- SrPtO₃ (Cmcm), neutral hydrogen interstitial defect (Hᵢ), 30-site supercell: LAK cell spin magnetic moment 1 μB, largest on-site spin moment 0.333 μB
- Hf2ZrSiC4 (P3m1), In substituting for Si, 1 in 4: optB86b-vdW (remark: doubtful) cell spin magnetic moment 0.276 μB, largest on-site spin moment 0.033 μB
- boron disulfide (P2₁/c), germanium substituting for boron (Ge_{B}) (site 2 of 2), site fraction 1/8: PBEsol+D3 (remark: doubtful) cell spin magnetic moment 0.319 μB, largest on-site spin moment 0.030 μB
- Cd₄GeSe₆ (Cc), antimony substituting for selenium (Sb_{Se}) (site 1 of 6), site fraction 1/24: GGA-PBEsol (remark: doubtful) cell spin magnetic moment 0.333 μB, largest on-site spin moment 0.072 μB